{"compound": "trigonal LuHBrI", "space_group": "P-3m1", "system": "P-3m1 site ordering, fraction of unlike pairs = 25%", "method": "optPBE-vdW", "remark": "doubtful: it includes the strain energy of another functional's geometry", "energy relative to the P-3m1 order with 10% unlike pairs [meV/atom]": 0.110}
{"compound": "hexagonal ZrNbCAs", "space_group": "P63mc", "method": "DFT-r2SCAN", "energy relative to the P-3m1 order with 10% unlike pairs [meV/atom]": 0.504}